TiN(111), with a full layer of O in the places of the next N, and H on one O in three, surface Ti atom (bonded to 3 O, and to 2 F of the adsorbate; 1.0 Å above the adsorbate-free surface's top heavy atom) beside reacted XeF2 (split into Xe (with no bond to the surface) and 2 × F (on Ti)), coverage 1.08 per nm²; PBEsol ΔSCF on r2SCAN+rVV10 geometries (remark: its lab check passed, but had no case like this; an idealized termination; its calibration, in a metal, may not carry over; other products may be lower); E_B(Ti 2p3/2) (E_F = 0, calibrated to one experimental line) 456.32 eV